Simulation summary

Formula & Symmetry & Functional & Result \\
\hline
UTm₃Tl₃S₈ & R-3m & r²SCAN+rVV10 shifted to the HSE06 gap & refractive index at 589 nm (across c) 2.73; refractive index at 589 nm (along c) 2.51 \\
orthorhombic Ca$_3$Rh$_6$P$_5$ & Pmmn & DFT-r2SCAN & states at the Fermi level 0.50 per eV per atom \\
tetragonal CaLaCo$_4$Ge$_4$ & P4/mmm & DFT-r2SCAN & formation energy -0.46 eV/atom \\
monoclinic K$_3$La$_2$YS$_6$ & C2/m & r²SCAN + spin-orbit coupling & valence spin splitting 0.00 meV; valence spin splitting coefficient α 0.00 eV Å; conduction spin splitting 0.00 meV; conduction spin splitting coefficient α 0.00 eV Å \\